According to r²SCAN molecular dynamics, one impact of a neutral 25 eV Ar atom on hydroxylated monoclinic HfO2(-111) with 2.3 terminal OH and 2.3 bridging OH per nm², after 4.6 exchanges per nm² of OH for F (incident along the normal, on a line that passes 1.81 Å from O 0.2 Å below the top and 0.91 Å from O 1.0 Å below the top, slab at 0 K) (remark: one trajectory, not a mean) has a greatest recoil energy of any of the slab's F atoms of 1.07 eV.